Simulation summary

r2SCAN run on AlNbRu₂ (P4/mmm, tetragonal) finished: states at the Fermi level = 0.27 per eV per atom